Simulation summary

We ran DFT (PBEsol) on the (111) surface plane of Cu3Au-type MnPd3 (6.7 Å slab) and found that its work function is 5.0 eV.
When As replacing Cu (site 2 of 2) in BaCu3O4 in Cmmm (substituted fraction x = 1/12) is calculated with r²SCAN+D3(BJ)-ATM (remark: doubtful: the moment doesn't fit the electron count, so bands are partly filled on this k-mesh), the net spin moment of the cell is 3.719 μB and the largest spin moment on one atom is 0.586 μB.
We ran r²SCAN+D3(BJ)-ATM on the (100) surface of orthorhombic LaTiO3 in Pnma (8.4 Å film) and found that its surface energy is 1.5 J/m2.
We ran DFT (r2SCAN) on PuCo2Si2 in Fmmm and found that its density of states within about 0.4 eV of the Fermi level is 0.753 states/eV per atom and its largest spin moment on one atom is 4.858 μB.